Computed values

SCAN run on ZnI2 (space group P42/nmc), sheet, 3 layers finished: electron affinity (EA) = 3.30 eV
LDA run on P-aurous bromide, freestanding sheet, 2 ML finished: electron affinity (EA) = 3.89 eV